Simulation summary

Calculations on the lithium niobium oxide Li₂Nb₄O₁₁ (C2/c) with r2SCAN yield an elastic modulus c46 of -7.7 GPa.
With r2SCAN, we obtain for Nb2IrSi2 (C2/m) an elastic modulus c11 of 352 GPa, an elastic modulus c12 of 188 GPa, an elastic modulus c13 of 132 GPa, an elastic modulus c22 of 318 GPa, an elastic modulus c23 of 171 GPa and an elastic modulus c33 of 378 GPa.
Calculations on the barium vanadium nitride Ba₂VN₃ (Cmce) with r2SCAN yield an elastic modulus c11 of 166 GPa, an elastic modulus c12 of 40.2 GPa, an elastic modulus c13 of 45.1 GPa, an elastic modulus c22 of 126 GPa, an elastic modulus c23 of 54.8 GPa and an elastic modulus c33 of 156 GPa.
Calculations on intermetallic YHfPd₂ (P4/mmm) with r2SCAN yield an elastic modulus c11 of 158 GPa, an elastic modulus c12 of 97.2 GPa, an elastic modulus c13 of 97.9 GPa, an elastic modulus c33 of 160 GPa, an elastic modulus c44 of 27.6 GPa and an elastic modulus c66 of 44.0 GPa.
With r2SCAN, we obtain for intermetallic V₃Sn (Pm3̄n) an elastic modulus c11 of 246 GPa, an elastic modulus c12 of 52.7 GPa and an elastic modulus c44 of 62.3 GPa.
Calculations on Ba13Sr3 (Amm2) with r2SCAN yield an elastic modulus c44 of 5.9 GPa, an elastic modulus c55 of 5.3 GPa and an elastic modulus c66 of 5.9 GPa.
With r2SCAN, we obtain for intermetallic Mg₂Rh₂Ga₃ (C2/m) an elastic modulus c11 of 131 GPa, an elastic modulus c12 of 74.1 GPa, an elastic modulus c13 of 56.9 GPa, an elastic modulus c22 of 148 GPa, an elastic modulus c23 of 96.4 GPa and an elastic modulus c33 of 156 GPa.
With r2SCAN, we obtain for CaAlGe (P63/mmc) an elastic modulus c11 of 132 GPa, an elastic modulus c12 of 47.8 GPa, an elastic modulus c13 of 29.4 GPa, an elastic modulus c33 of 57.5 GPa and an elastic modulus c44 of 45.9 GPa.
With r2SCAN+U, we obtain for K2CeAlSi4O12 (C2/c) an elastic modulus c44 of 27.5 GPa, an elastic modulus c55 of 34.4 GPa, an elastic modulus c66 of 31.7 GPa, an elastic modulus c15 of 3.8 GPa, an elastic modulus c25 of -2.6 GPa and an elastic modulus c35 of -7.2 GPa.
With r2SCAN, we obtain for the niobium vanadium germanide NbVGe₄ (C2/m) an elastic modulus c11 of 323 GPa, an elastic modulus c12 of 80.5 GPa, an elastic modulus c13 of 49.5 GPa, an elastic modulus c22 of 237 GPa, an elastic modulus c23 of 118 GPa and an elastic modulus c33 of 272 GPa.
With r2SCAN, we obtain for Ba₂Cu₃O₄F₂ (I4/mmm) an elastic modulus c11 of 246 GPa, an elastic modulus c12 of 102 GPa, an elastic modulus c13 of 35.5 GPa, an elastic modulus c33 of 41.2 GPa, an elastic modulus c44 of 9.3 GPa and an elastic modulus c66 of 56.1 GPa.
Calculations on the holmium cobalt germanide Ho₃Co₂Ge₃ (Cmcm) with r2SCAN yield an elastic modulus c11 of 211 GPa, an elastic modulus c12 of 71.3 GPa, an elastic modulus c13 of 49.9 GPa, an elastic modulus c22 of 173 GPa, an elastic modulus c23 of 49.8 GPa and an elastic modulus c33 of 204 GPa.
With r2SCAN, we obtain for the strontium silver silicide Sr₂AgSi₂ (C2/m) an elastic modulus c44 of 37.1 GPa, an elastic modulus c55 of 30.1 GPa, an elastic modulus c66 of 30.8 GPa, an elastic modulus c15 of -12.3 GPa, an elastic modulus c25 of 2.3 GPa and an elastic modulus c35 of -14.9 GPa.
Calculations on CsTbSiS4 (P212121) with r2SCAN+rVV10 yield an elastic modulus c11 of 55.7 GPa, an elastic modulus c12 of 16.2 GPa, an elastic modulus c13 of 11.3 GPa, an elastic modulus c22 of 73.8 GPa, an elastic modulus c23 of 11.7 GPa and an elastic modulus c33 of 51.0 GPa.
With r2SCAN, we obtain for intermetallic TaCuZnGa (Pmmm) an elastic modulus c44 of 90.5 GPa, an elastic modulus c55 of 101 GPa and an elastic modulus c66 of 117 GPa.
Calculations on La₅SbTe₄ (I4/mmm) with r2SCAN+rVV10 yield an elastic modulus c11 of 98.0 GPa, an elastic modulus c12 of 69.2 GPa, an elastic modulus c13 of 14.9 GPa, an elastic modulus c33 of 148 GPa, an elastic modulus c44 of 13.1 GPa and an elastic modulus c66 of 70.1 GPa.